Simulation summary

Ge₂SbScTe₅ (P3m1), (0001)-plane biaxial strain: +2% by r2SCAN+rVV10 -> elastic strain energy 6.232 meV per atom, average in-plane stress (σ_xx + σ_yy)/2 (tensile > 0) 1.705 GPa
GeSeSnTe (Pm), (001)-plane biaxial strain: -1.5% by rev-vdW-DF2 -> elastic strain energy 2.942 meV per atom, average in-plane stress (σ_xx + σ_yy)/2 (tensile > 0) -0.997 GPa
FeSbTe (P2₁/c), +2.25% [100] uniaxial strain by PET-OMAD-S (machine-learned potential) -> elastic strain energy 5.377 meV per atom, σ (uniaxial, tension positive) 3.850 GPa
Ag₃Sc₃Se₄Te₂ (C2/m), +1.12% shear deformation between [001] and [010] by DFT-PBEsol -> elastic strain energy 0.169 meV per atom, shear stress component 0.217 GPa
CaO₂Sr (R3̄m), (0001)-plane biaxial strain: +1% by PET-OMat-S+D3(BJ) (machine-learned potential) -> elastic strain energy 1.903 meV per atom, average in-plane stress (σ_xx + σ_yy)/2 (tensile > 0) 1.951 GPa
CdHg4Se3STe (C2221), +1% biaxial strain in the (010) plane by Stillinger-Weber (force field) -> elastic strain energy 1.087 meV per atom, average in-plane stress (σ_xx + σ_yy)/2 (tensile > 0) 0.612 GPa
ZnS (P63mc), +2.4% uniaxial strain along [11-20], other dimensions held by DFT-r2SCAN -> elastic strain energy 4.331 meV per atom, σ (uniaxial, tension positive) 3.091 GPa
Ba₂LaNbO₆ (C2/m), +1.5% [010] uniaxial strain by DFT-r2SCAN -> elastic strain energy 1.450 meV per atom, σ (uniaxial, tension positive) 2.084 GPa
N₅RuZr₅ (C2/m), -1.5% [100] uniaxial strain by SevenNet-l3i5 (machine-learned potential) -> elastic strain energy 2.267 meV per atom, σ (uniaxial, tension positive) -3.720 GPa
Cd₄S₂SeTe (Amm2), (100)-plane biaxial strain: +1.6% by Stillinger-Weber (force field) -> elastic strain energy 4.632 meV per atom, average in-plane stress (σ_xx + σ_yy)/2 (tensile > 0) 1.659 GPa
CMgTi₂ (R3̄m), +3.6% shear deformation between [112̄0] and [0001] by SevenNet-0 (machine-learned potential) -> elastic strain energy 1.460 meV per atom, shear stress component 0.842 GPa
Al₄Ga₂N₃P₃ (Cm), (100) plane strained biaxially by +2%, remaining dimensions unchanged by DFT-r2SCAN -> elastic strain energy 11.04 meV per atom, average in-plane stress (σ_xx + σ_yy)/2 (tensile > 0) 5.718 GPa
HfO₂ (hafnia) (P4₂/nmc), +1.6% [110] uniaxial strain by DFT-r2SCAN -> elastic strain energy 3.930 meV per atom, σ (uniaxial, tension positive) 7.488 GPa
GeS₂Sc₂Te₂ (Imm2), +1.5% [010] uniaxial strain by DFT-r2SCAN -> elastic strain energy 2.245 meV per atom, σ (uniaxial, tension positive) 1.850 GPa
Li₃PSe₄ (lithium tetraselenophosphate) (Pmn2₁), (010)-plane biaxial strain: -1.6% by DFT-PBEsol -> elastic strain energy 1.246 meV per atom, average in-plane stress (σ_xx + σ_yy)/2 (tensile > 0) -0.549 GPa
P₂PbPd₇ (I4/mmm), (001)-plane biaxial strain: +1.2% by DFT-PBEsol -> elastic strain energy 4.015 meV per atom, average in-plane stress (σ_xx + σ_yy)/2 (tensile > 0) 3.381 GPa
MgS₂Zn (P4̄m2), (001)-plane biaxial strain: -0.75% by DFT-PBEsol -> elastic strain energy 0.566 meV per atom, average in-plane stress (σ_xx + σ_yy)/2 (tensile > 0) -0.537 GPa
AlGa₃SeTe₃ (Cm), (001)-plane biaxial strain: +1% by MACE-MPA-0+D3(BJ) (machine-learned potential) -> elastic strain energy 1.524 meV per atom, average in-plane stress (σ_xx + σ_yy)/2 (tensile > 0) 0.867 GPa
ClHLi₂ (R3̄m), (0001)-plane biaxial strain: +1% by PET-OMat-S (machine-learned potential) -> elastic strain energy 0.627 meV per atom, average in-plane stress (σ_xx + σ_yy)/2 (tensile > 0) 0.760 GPa
SnSi7C2 (Cm), -1.6% biaxial strain in the (001) plane by MACE-MPA-0 (machine-learned potential) -> elastic strain energy 3.697 meV per atom, average in-plane stress (σ_xx + σ_yy)/2 (tensile > 0) -2.162 GPa
In4SbSe3 (I4/mmm), -0.5% biaxial strain in the (001) plane by PET-OMAD-S (machine-learned potential) -> elastic strain energy 0.461 meV per atom, average in-plane stress (σ_xx + σ_yy)/2 (tensile > 0) -0.598 GPa
C10H14O4Pt (P-1), -0.8% biaxial strain in the (001) plane by r2SCAN+rVV10 -> elastic strain energy 0.098 meV per atom, average in-plane stress (σ_xx + σ_yy)/2 (tensile > 0) -0.263 GPa
CGe₄Si₇ (P3m1), (0001)-plane biaxial strain: -1.5% by DFT-PBEsol -> elastic strain energy 5.580 meV per atom, average in-plane stress (σ_xx + σ_yy)/2 (tensile > 0) -3.034 GPa
Hg₃SSe₅Zn₃ (P3m1), (0001) plane strained biaxially by +3.6%, remaining dimensions unchanged by MACE-MPA-0 (machine-learned potential) -> elastic strain energy 21.36 meV per atom, average in-plane stress (σ_xx + σ_yy)/2 (tensile > 0) 3.317 GPa
MoNb₃Ru₂ (P4/mmm), +0.75% [001] uniaxial strain by DFT-r2SCAN -> elastic strain energy 0.644 meV per atom, σ (uniaxial, tension positive) 2.218 GPa
ZrAu4 (I4/m), +1% biaxial strain in the (001) plane by EAM (force field) -> elastic strain energy 0.203 meV per atom, average in-plane stress (σ_xx + σ_yy)/2 (tensile > 0) 0.116 GPa
Cd5ZnSSe5 (P3m1), -2% biaxial strain in the (0001) plane by SevenNet-0 (machine-learned potential) -> elastic strain energy 5.252 meV per atom, average in-plane stress (σ_xx + σ_yy)/2 (tensile > 0) -1.474 GPa
CuGaTeS (Cc), +2% biaxial strain in the (001) plane by DFT-PBEsol -> elastic strain energy 4.218 meV per atom, average in-plane stress (σ_xx + σ_yy)/2 (tensile > 0) 1.538 GPa
Bi₂Ca₅O₂ (P4/mmm), (001)-plane biaxial strain: +1.2% by PET-MAD-S 1.6 (machine-learned potential) -> elastic strain energy 2.727 meV per atom, average in-plane stress (σ_xx + σ_yy)/2 (tensile > 0) 1.471 GPa
C₅Mo₃VW (Amm2), +2% [001] uniaxial strain by CHGNet 0.3.0 (machine-learned potential) -> elastic strain energy 3.326 meV per atom, σ (uniaxial, tension positive) 5.156 GPa
Ni₇Pt (P6̄m2), +0.5% [112̄0] uniaxial strain by SevenNet-0 (machine-learned potential) -> elastic strain energy 0.170 meV per atom, σ (uniaxial, tension positive) 0.940 GPa
ScHfAu4 (C2/m), +3% shear strain between [001] and [010] by PET-OMat-S (machine-learned potential) -> elastic strain energy 4.663 meV per atom, shear stress component 2.666 GPa